Simulation summary

At the r2SCAN meta-GGA level, a neutral O vacancy (V_O) (site 2 of 8) in MgGeNb₂O₈ (space group Cm, No. 8) (36-atom supercell, referenced to the pure elements) shows a formation energy of 5.4 eV.

According to r2SCAN meta-GGA, the L12 Pd₃V(111) surface (d_slab = 8.9 Å) has a work function of 4.6 eV.

According to DFT (PBEsol), the (10-10) surface plane of MnAl₆Si₂ (manganese aluminum silicide) (space group P-62m, No. 189) (d_slab = 5.9 Å) has a calculated band gap of 0.0 eV.

According to r2SCAN meta-GGA, CaMg2Y3 (space group P4/mmm) has a lattice constant a of 3.794 Å, a lattice constant c of 12.96 Å, a density of 3.162 g/cm³, a mean distance to the nearest neighbour of 3.362 Å and a shortest distance between two atoms of 3.275 Å.

According to DFT (PBEsol), Ba₂AuN (barium gold nitride) (space group R-3m, No. 166) has a lowest optical phonon at the zone centre (negative if imaginary) of 54.05 cm⁻¹.

According to HSE06 hybrid DFT, the Al₄GaPAs₄(100) surface (space group Imm2, No. 44) (d_slab = 8.0 Å) has an ionization potential of 5.9 eV.

At the r2SCAN meta-GGA level, WPtCu intermetallic (space group P4/nmm, No. 129) shows a lattice constant a of 2.754 Å and a lattice constant c of 11.22 Å.

According to sX-LDA, a neutral Pb vacancy (V_Pb) in PbSnS₂ (lead tin sulfide) (space group P-1, No. 2) (supercell size: 32 atoms) (remark: doubtful: the cells may differ in a second way, such as a distortion that only some of them made, so their differences needn't come from the stated change) has a calculated widest gap near the Fermi level of 0.390 eV and a calculated gap between filled and empty levels of 0.390 eV. Experimentally, undoped PbSnS2 (Pnma) has an optical gap of 1.05 eV.